{"compound": "amorphous multicomponent oxide with In, Ga and Zn cations in a mole ratio of 2:3:1", "system": "O atom (bonded to 3 In and 1 Ga; 3.03 Å from the defect) at interstitial H (charge +1; as a hydroxyl; nearest metals Ga at 2.5 Å, In at 2.6 Å, In at 2.8 Å, In at 2.8 Å and In at 3.1 Å)", "method": "r²SCAN", "remark": "not checked against measurements; a learned potential made the glass; without the cell's charged background, about 0.2 eV higher per unit of positive charge; with the core hole its sign may differ", "initial-state chemical shift of the O 1s binding energy from its mean in the defect-free film [eV]": 0.45, "defect-induced initial-state shift in the O 1s binding energy of the same atom [eV]": 0.04}
{"compound": "α-quartz silica", "space_group": "P3₂21, #154", "system": "(Zr_Si + As_Si) complex, charge 0, spin 1/2, about C1 symmetry, nucleus: Si with 4 O at 1.61 to 1.63 Å, 3.11 Å from the atom with the most spin", "method": "PBEsol on HSE06 geometries", "remark": "this charge is never the stable one; the isotropic part lacks core polarization", "²⁹Si isotropic hyperfine coupling constant [MHz]": -18.5, "²⁹Si anisotropic HFCC A_aniso (A∥ = A_iso + 2A_aniso) [MHz]": -2.71}
{"compound": "a-HfSiO₄", "system": "reaction Si-O + HBr → Si-Br + H-O of one molecule with one Si-O bond, attack on Si in one SiO4 unit, breaking a representative 1.63 Å bond to the O that bridges 1 Si and 1 Hf at 137°", "method": "r²SCAN on r²SCAN+rVV10 geometries", "remark": "the same calculation in r2SCAN+rVV10 missed its lab check on reaction energies; a learned potential made the glass; other bonds change too; the search is unsure in glasses with a metal; the molecule splits at another bond first", "E(product) − E(empty glass) − E(free molecule) [eV]": 1.24}
{"compound": "intermediate in the aqueous oxidation of the Si-H bond of Si(OSiH3)2(SiH3)-H (a cluster model of silicon's native oxide) by H2SO5", "system": "3 further explicit waters, etchant at 1 mol/L, its parts already together, multistep oxidation; at this point: adduct", "method": "B3LYP-D4/C-PCM", "remark": "a structure keeps a stray imaginary mode", "Si–H distance to the leaving group [Å]": 1.470}